Calculated properties

[LDA] ZrW2C [P63/mmc] (remark: doubtful: it includes the strain energy of another functional's geometry): formation enthalpy = 0.04 eV atom⁻¹
[r2SCAN] orthorhombic B2CoNi [Amm2]: formation enthalpy = -0.26 eV atom⁻¹
[PBEsol] tetragonal GaNbPd6 [P4/mmm]: formation enthalpy = -0.52 eV atom⁻¹
[TM] trigonal Al3CuPt2 [P-3m1]: formation enthalpy = -0.72 eV atom⁻¹
[PET-MAD-S 1.6 (machine-learned potential)] tetragonal BiLi6Sb [P4/mmm], superlattice period 1 + 1: formation enthalpy = -0.68 eV atom⁻¹
[PBEsol] rhombohedral HLiSZn [R-3m]: formation enthalpy = -0.65 eV atom⁻¹
[PBEsol] rhombohedral NaRhSe2 [R3m]: formation enthalpy = -0.68 eV atom⁻¹
[r2SCAN+D4] Hg4S3Se [Pmn21]: formation enthalpy = -0.25 eV atom⁻¹
[PET-OMat-S (machine-learned potential)] HgCPN [P21/m] (remark: doubtful: it includes the strain energy of another functional's geometry): formation enthalpy = 0.28 eV atom⁻¹
[AM05] tetragonal Hg2Mg2SeTe3 [P-4m2] (remark: doubtful: it includes the strain energy of another functional's geometry): formation enthalpy = -0.48 eV atom⁻¹
[HSE06] Re9CN2 [P-62m]: formation enthalpy = -0.10 eV atom⁻¹
[PET-OMat-S (machine-learned potential)] monoclinic Cd2Cs2SnTe4 [C2/m]: formation enthalpy = -0.68 eV atom⁻¹
[HSE06] tetragonal MnNb2 [I4/mmm]: formation enthalpy = 0.41 eV atom⁻¹
[PBEsol] tetragonal RhSc2Zn [P4/mmm]: formation enthalpy = -0.68 eV atom⁻¹
[optB86b-vdW] monoclinic GePbSi6 [Cm]: formation enthalpy = 0.20 eV atom⁻¹
[PBEsol] Mo2N [Pmmn]: formation enthalpy = -0.42 eV atom⁻¹; vs experimental value: Mo2N (phase not stated): formation enthalpy -19.5 kcal/mol (298.15 K, combustion calorimetry)
[rev-vdW-DF2] AuSn2 [Pnnm] (remark: doubtful: it includes the strain energy of another functional's geometry): formation enthalpy = -0.07 eV atom⁻¹; vs experimental value: AuSn2 (ε, orthorhombic, Pbca): formation enthalpy -42.5 kJ/mol
[PET-MAD-S 1.6 (machine-learned potential)] tetragonal C6V5Zr [P4/mmm]: formation enthalpy = -0.55 eV atom⁻¹
[TM] rhombohedral PPt4Si [R-3m]: formation enthalpy = -0.44 eV atom⁻¹
[HSE06] stannite Ag2SnTe4Zn: formation enthalpy = -0.32 eV atom⁻¹
[LDA] SO2 [Aea2]: formation enthalpy = -1.29 eV atom⁻¹
[PBEsol] monoclinic CGeSi10 [Cm]: formation enthalpy = 0.13 eV atom⁻¹
[PET-OMat-S (machine-learned potential)] HfPdNiCu [Pmmm]: formation enthalpy = -0.37 eV atom⁻¹
[LDA] rhombohedral SeTi3 [R-3c]: formation enthalpy = -0.29 eV atom⁻¹